Computed values

NiGeP3 (#9), (010)-oriented surface, 10.6 Å thick layer; HSE06 hybrid DFT; mean density of states in a window of roughly ±0.2 eV centred on E_F 0.164 states/eV per atom
HfTaW2Si2 (#42), (110)-oriented surface, 8.7 Å thick layer; r2SCAN+SOC; mean density of states in a window of roughly ±0.2 eV centred on E_F 0.693 states/eV per atom
Hf3TiPd2 (P4mm), (110) surface, 9.1 Å film; r2SCAN meta-GGA; mean density of states in a window of roughly ±0.2 eV centred on E_F 0.838 states/eV per atom
HfZrCS (#160), (11-20)-oriented surface, 8.4 Å thick layer; DFT (PBEsol); mean density of states in a window of roughly ±0.2 eV centred on E_F 0.461 states/eV per atom
Heusler ZrPd2In; MS-PBEl; mean density of states in a window of roughly ±0.2 eV centred on E_F 0.639 states/eV per atom; mean carrier speed at the Fermi energy 4.395 10⁵ m/s
La2PdAl6, thin film exposing the (10-10) face, around 10 Å in thickness, indices relative to the ordered structure's axes, outermost Al exchanged for Ga; r2SCAN meta-GGA; mean density of states in a window of roughly ±0.2 eV centred on E_F 0.421 states/eV per atom
Ir2Co4Pt (#44); OFR2; mean density of states in a window of roughly ±0.2 eV centred on E_F 1.190 states/eV per atom; spin polarisation in the vicinity of the Fermi level -16.14 %; maximum local spin moment 1.719 Bohr magnetons
Sc2ZrN3, (001) film, about 10 Å thick ({110} on the underlying cubic axes), with Y for the outermost Sc; r2SCAN meta-GGA; mean density of states in a window of roughly ±0.2 eV centred on E_F 0.400 states/eV per atom